DFT results

| formula | symmetry | case | functional | remark | result |
|---|---|---|---|---|---|
| Al$_{4}$Cu$_{2}$Ir | Cmmm, No. 65 | - | LDA | doubtful: it includes the strain energy of another functional's geometry | formation energy -0.50 eV per atom |
| PbAt$_{2}$ | R$\bar{3}$m, No. 166 | two-dimensional (2D) nanosheet, 1-layer | HISS+SOC | - | computed smallest direct gap 1.627 eV |
| GaCdCuS$_{3}$ | Cm, No. 8 | - | PBEsol | - | shear modulus (Hill average) 27.47 GPa; Young's modulus (Hill average) 73.44 GPa; Poisson's ratio (Hill average) 0.337; longitudinal speed of sound in a polycrystal 4.882 km/s; transverse speed of sound in a polycrystal 2.424 km/s; elastic Debye temperature 297.2 K |
| Bi$_{4}$S$_{5}$Se | C2/m, No. 12 | (010) surface plane, 8.1 Å thick layer | MS1 | - | ionization potential 5.46 eV |
| L12 Fe3Ga | Pm-3m | Pb substituting for Ga, 1 in 8 | r²SCAN | - | density of states within about 0.4 eV of the Fermi level 0.462 states/eV per atom; spin polarisation near the Fermi level -37.45 %; net spin moment of the cell 59.31 μB; largest spin moment on one atom 2.648 μB |
| LuYO$_{3}$ | R3c, No. 161 | (11$\bar{2}$0) surface plane, 5.7 Å thick layer | HSEsol | doubtful: it includes the strain energy of another functional's geometry | surface energy 1.28 J/m² |
| IrSbTe | P213 | (001) surface, 9.6 Å film | r²SCAN | - | computed smallest direct gap 0.497 eV |
| Mn$_{2}$CrSrF$_{8}$ | Cmmm, No. 65 | - | PBEsol+DMFT | not the ground state | largest lasting moment of a d shell in the paramagnet 4.923 μB; largest instantaneous moment of a d shell 4.931 μB |
| Ga$_{3}$SiCN$_{3}$ | Pm, No. 6 | - | PET-OMat-S (machine-learned potential) | - | bulk modulus 175 GPa |
| BiInO$_{2}$ | R$\bar{3}$m, No. 166 | Cd substituting for In, on 1 of 7 sublattice sites | r2SCAN+rVV10+SOC | doubtful | substitution energy 1.27 eV |
| Cu$_{2}$Nb | I4/mmm, No. 139 | (100) surface plane, 4.1 Å thick layer | r²SCAN | - | density of states within about 0.2 eV of the Fermi level 0.868 states/eV per atom |
| CuSiAsS | R3m, No. 160 | - | HISS | - | computed band gap 1.37 eV |
| La2FeZnO6 | R-3 | neutral O vacancy, 40-atom cell | r²SCAN | - | mean outward shift of the defect site's first shell of neighbours 0.065 Å; largest shift of a host atom 0.636 Å |
| Sc$_{2}$Sb | P4/nmm, No. 129 | (101) surface plane, 14.7 Å thick layer | r²SCAN | - | work function 2.75 eV |
| Zn$_{3}$Cu$_{2}$Hf$_{3}$ | P$\bar{6}$2m, No. 189 | neutral Cu on the Zn site, supercell size: 24 atoms, reference: pure elements | HSE06 | doubtful: it includes the strain energy of another functional's geometry | formation energy 0.24 eV |
| In$_{2}$RhIr | Fm$\bar{3}$m, No. 225 | (110) surface plane, 4.5 Å thick layer | PBEsol+DMFT | - | computed band gap 0.00 eV |